crystal, symmetry, functional, density [g/cm^3], ΔE vs. competing phases [meV per atom], DOS at EF [per eV per atom]
Dy3Pt5Ga6, Immm, r2SCAN meta-GGA, 12.60, -9, 0.37